| Compound | Space group | Functional | me* [mₑ] |
|---|---|---|---|
| BiNaTeS | R3m | r2SCAN+rVV10 | 0.22 |
| K₂PdC₄N₄ | P2₁/c | r2SCAN | 2.30 |
| Ca2In2S5 | P-3m1 | r2SCAN+rVV10 | 0.25 |
| C12H16O7 | P-1 | r2SCAN+rVV10 | 12.00 |
| GdO₂H | P2₁/m | r2SCAN | 0.65 |
| ordered Hf₀.₅Zr₀.₅O₂ | P2₁ | r2SCAN | 2.60 |
| WRb₂Br₂F₄ | I4/mmm | r2SCAN+U+rVV10 | 29.00 |
| CdPaCl6 | R-3 | r2SCAN+rVV10 | 3.70 |
| NaCaLaH6 | P3 | r2SCAN | 1.30 |
| GaSrF₅ | I4/m | r2SCAN | 0.55 |
| Na3Ba2SrBiSb2 | Amm2 | r2SCAN+rVV10 | 0.37 |
| Ba₂Sb₂O₂Se₃ | C2/m | r2SCAN+rVV10 | 0.42 |
| PdCoLa₂O₆ | P2₁/c | r2SCAN+U | 2.90 |
| Fe₂TlRbI₈ | C2/m | r2SCAN+U+rVV10 | 11.00 |
| Pb₃Tl₂Br₈ | C2/m | r2SCAN+rVV10 | 0.58 |
| CuCeTlS₃ | Cmcm | r2SCAN | 27.00 |